1. hexagonal Cs₂Ni₃S₄ in P6₃/mmc, #194, Br substitutional on S (site 1 of 2), 1/16 substitution: HSE (remark: doubtful: it includes the strain energy of another functional's geometry) substitution energy 1.02 eV
2. tetragonal MgY₂Ag₅ in I4/mmm, #139, La substitutional on Y, 1/8 substitution: MACE-MPA-0 (machine-learned potential) substitution energy 0.27 eV
3. cubic TiPdPb in F-43m, #216, Ga substitutional on Pb, 1/8 substitution: HSE (remark: doubtful: it includes the strain energy of another functional's geometry) substitution energy -0.18 eV
4. monoclinic Pt₂Te₃ in C2/m, #12, Al substitutional on Pt (next to 3 Pt and 3 Te), 1/12 substitution: MACE-MPA-0 (machine-learned potential) substitution energy 0.24 eV
5. tetragonal Ca₃LaPd₄ in P4/mmm, #123, Sr substitutional on La, 1/4 substitution: HSE substitution energy 0.61 eV
6. wurtzite CdTe in P6₃mc, #186, Cu substitutional on Cd, 1/18 substitution: r2SCAN+D3(BJ)-ATM substitution energy 1.52 eV
7. pyrochlore iridate Y₂Ir₂O₇, Se substitutional on O (next to 2 Ir), 1/28 substitution: optPBE-vdW (remark: doubtful: it includes the strain energy of another functional's geometry) substitution energy 4.68 eV
8. trigonal ordered Sn₀.₄₃₇₅Ge₀.₄₃₇₅Si₀.₁₂₅ in P3m1, #156, In substitutional on Ge (site 3 of 7), 1/21 substitution: SevenNet-l3i5+D3(BJ) (machine-learned potential) substitution energy 0.41 eV